Calculated properties

NiZnSi [Imma, No. 74] / HSE06 / computed energy gap 0.0 eV
SrTe₂ [C2/c, No. 15] / AM05 / computed energy gap 0.2 eV
Ga2AsBi [I-42d] / MN12-SX / computed energy gap 0.0 eV
InAl₃P₄ [Pmm2, No. 25] / LDA / computed energy gap 1.4 eV
Sn₂GeSi [C2, No. 5] / HISS (remark: doubtful) / computed energy gap 0.9 eV
CoIrAg [I4mm] / HSE06 / computed energy gap 0.0 eV
infinite-layer SrCuO2 [P4/mmm], +3.6% uniaxial strain along [110] / MGGAC / computed energy gap 0.0 eV [expt.: unstrained SrCuO2 (phase not stated): optical gap 1.8 eV (charge-transfer gap)]
InY₂AlN₄ [I4̄, No. 82] / WC / computed energy gap 1.9 eV
Mg₃Al [Fm3̄m, No. 225] / HSE06 / computed energy gap 0.0 eV
CuAgGa₂Br₈ [C2, No. 5] / HSE06 / computed energy gap 3.5 eV
Sr₂Co₂GaGe [P4mm, No. 99], keeping the Sr₂Ir₂GaGe lattice / PBEsol / computed energy gap 0.0 eV
AlB₄P₃As₂ [R3m, No. 160] / PBEsol / computed energy gap 0.0 eV
xenotime-type lutetium phosphate, uniaxial strain ∥ [001]: +1.5% / optB88-vdW / computed energy gap 6.0 eV [expt.: unstrained LuPO4 (I41/amd): band gap 8.27 eV (approximate value)]
Ca₂NiN₂ [C2/m, No. 12] / PBEsol+DMFT / computed energy gap 0.0 eV
CuSiSO₂ [Pmc2₁, No. 26] / r²SCAN+D3(BJ) / computed energy gap 0.0 eV
HgInGaTe₄ [I4̄, No. 82] / HSE06 / computed energy gap 1.4 eV